{"compound": "(110) indium monoantimonide-I surface", "system": "11.6-Å-thick slab", "method": "r²SCAN", "⟨dNN⟩ [Å]": 2.825, "slab thickness between the outermost nuclei [Å]": 9.817, "minimum interatomic distance [Å]": 2.806}
{"compound": "(001) cubic zirconium oxide sulfide surface", "system": "11.4-Å-thick slab", "method": "PBEsol", "⟨dNN⟩ [Å]": 2.176, "slab thickness between the outermost nuclei [Å]": 9.776, "minimum interatomic distance [Å]": 1.895}
{"compound": "(110) zincblende aluminium nitride surface", "system": "13.8-Å-thick slab", "method": "LDA", "⟨dNN⟩ [Å]": 1.847, "slab thickness between the outermost nuclei [Å]": 12.24, "minimum interatomic distance [Å]": 1.772}
{"compound": "ordered SnS₀.₇₅Se₁.₂₅", "space_group": "Pm", "system": "atomically thin sheet, 1L", "method": "PBE+D3(BJ)", "⟨dNN⟩ [Å]": 2.649, "distance between the outermost atomic planes [Å]": 3.336, "unit cell dimension a [Å]": 3.764, "lattice parameter b [Å]": 13.00}
{"compound": "SrB6", "space_group": "Pm-3m", "system": "(311) surface, 6.3 Å film", "method": "r²SCAN", "⟨dNN⟩ [Å]": 1.834, "slab thickness between the outermost nuclei [Å]": 5.517, "minimum interatomic distance [Å]": 1.579}
{"compound": "BaIn4", "space_group": "I4/mmm", "system": "(100) surface, 4.9 Å film", "method": "PBEsol", "⟨dNN⟩ [Å]": 3.108, "slab thickness between the outermost nuclei [Å]": 2.836, "minimum interatomic distance [Å]": 2.965}
{"compound": "LiFe6Ge4", "space_group": "R-3m", "system": "(0001) surface, 12.8 Å film", "method": "PBEsol", "⟨dNN⟩ [Å]": 2.433, "slab thickness between the outermost nuclei [Å]": 11.52, "minimum interatomic distance [Å]": 2.416}
{"compound": "(10-10) wurtzite indium monoarsenide surface", "system": "14.9-Å-thick slab", "method": "PBEsol", "⟨dNN⟩ [Å]": 2.613, "slab thickness between the outermost nuclei [Å]": 13.01, "minimum interatomic distance [Å]": 2.552}
{"compound": "(10-10) Al₂NP surface", "space_group": "R-3m", "system": "4.6-Å-thick slab", "method": "PBE", "⟨dNN⟩ [Å]": 2.006, "slab thickness between the outermost nuclei [Å]": 7.422, "minimum interatomic distance [Å]": 1.809}
{"compound": "NbS₂Se₂Sn", "space_group": "Cm", "system": "atomically thin sheet, 1L", "method": "PBE+D3(BJ)", "⟨dNN⟩ [Å]": 2.526, "distance between the outermost atomic planes [Å]": 3.082, "unit cell dimension a [Å]": 3.582, "lattice parameter b [Å]": 6.586}
{"compound": "(100) ordered ZnS₀.₆Se₀.₄ surface", "space_group": "C2", "system": "4.3-Å-thick slab", "method": "PBEsol", "⟨dNN⟩ [Å]": 2.238, "slab thickness between the outermost nuclei [Å]": 3.779, "minimum interatomic distance [Å]": 2.165}
{"compound": "(11-20) C₂HfSi surface", "space_group": "R3m", "system": "8.2-Å-thick slab", "method": "PBEsol", "⟨dNN⟩ [Å]": 1.928, "slab thickness between the outermost nuclei [Å]": 6.897, "minimum interatomic distance [Å]": 1.810}
{"compound": "(100) Al₂As₂InP surface", "space_group": "Imm2", "system": "6.1-Å-thick slab", "method": "PBE", "⟨dNN⟩ [Å]": 2.462, "slab thickness between the outermost nuclei [Å]": 4.777, "minimum interatomic distance [Å]": 2.369}
{"compound": "(11-20) NiSi₄Ti surface", "space_group": "R-3m", "system": "5.5-Å-thick slab", "method": "PBE", "⟨dNN⟩ [Å]": 2.349, "slab thickness between the outermost nuclei [Å]": 3.816, "minimum interatomic distance [Å]": 2.278}
{"compound": "(101) Cu₆P₅Sr₂ surface", "space_group": "I4/mmm", "system": "4.1-Å-thick slab", "method": "PBE", "⟨dNN⟩ [Å]": 2.386, "slab thickness between the outermost nuclei [Å]": 3.435, "minimum interatomic distance [Å]": 2.256}
{"compound": "hcp Al", "space_group": "P63/mmc", "system": "(10-10) surface, 7.4 Å film", "method": "PBEsol", "⟨dNN⟩ [Å]": 2.824, "slab thickness between the outermost nuclei [Å]": 5.682, "minimum interatomic distance [Å]": 2.820}
{"compound": "(010) Al₂CuRh surface", "space_group": "C2/m", "system": "4.3-Å-thick slab", "method": "PBEsol", "⟨dNN⟩ [Å]": 2.504, "slab thickness between the outermost nuclei [Å]": 2.860, "minimum interatomic distance [Å]": 2.436}
{"compound": "(100) ordered Ga₀.₅Al₀.₅As surface", "space_group": "Pmn2₁", "system": "12.2-Å-thick slab", "method": "r²SCAN", "⟨dNN⟩ [Å]": 2.437, "slab thickness between the outermost nuclei [Å]": 10.49, "minimum interatomic distance [Å]": 2.420}
{"compound": "(001) KNiS₂ surface", "space_group": "C2/c", "system": "10.2-Å-thick slab", "method": "PBE", "⟨dNN⟩ [Å]": 2.378, "slab thickness between the outermost nuclei [Å]": 9.475, "minimum interatomic distance [Å]": 2.053}
{"compound": "(11-20) ordered ZnSe₀.₅Te₀.₅ surface", "space_group": "P3m1", "system": "4.1-Å-thick slab", "method": "LDA", "⟨dNN⟩ [Å]": 2.393, "slab thickness between the outermost nuclei [Å]": 2.729, "minimum interatomic distance [Å]": 2.344}
{"compound": "TaN", "system": "(10-10) film, about 8 Å thick, with W for the outermost Ta", "method": "PBE", "⟨dNN⟩ [Å]": 2.076, "distance between the outermost atomic planes [Å]": 5.579, "distance from a substituent to the closest unsubstituted atom of the slab [Å]": 2.049}
{"compound": "BrIPb", "space_group": "R3m", "system": "atomically thin sheet, 1L", "method": "rev-vdW-DF2", "⟨dNN⟩ [Å]": 3.124, "distance between the outermost atomic planes [Å]": 3.594, "unit cell dimension a [Å]": 4.484}
{"compound": "ordered In₀.₅Ga₀.₅S", "space_group": "R3m", "system": "atomically thin sheet, 2 monolayers", "method": "r²SCAN+D3(BJ)", "⟨dNN⟩ [Å]": 2.429, "distance between the outermost atomic planes [Å]": 12.87, "average layer-to-layer distance [Å]": 7.976}
{"compound": "(100) As₂CuGd surface", "space_group": "P4/nmm", "system": "3.9-Å-thick slab", "method": "PBE", "⟨dNN⟩ [Å]": 2.582, "slab thickness between the outermost nuclei [Å]": 3.421, "minimum interatomic distance [Å]": 2.448}